{"formula": "Pt₃S₂Se₈Ta₂", "sg": "C2/m, #12", "case": "2D form, 2-layer slab", "xc": "r²SCAN+D3(BJ)", "DOS near EF (about ±0.2 eV) [states/eV per atom]": 0.239}
{"formula": "Ti-W compound TiW₄", "sg": "I4/m, #87", "case": "(1 1 0) surface plane, 10.0 Å thin film", "xc": "r2SCAN meta-GGA", "surface energy per unit area [J/m2]": 4.0}
{"formula": "InTeS", "sg": "Cmcm", "case": "(100) surface, 7.8 Å film", "xc": "GGA-PBEsol", "calculated E_gap [eV]": 0.0}
{"formula": "Cu2HfS2Se", "sg": "C2/m", "case": "(001) surface, 6.6 Å film", "xc": "GGA-PBEsol", "ionisation energy [eV]": 4.4}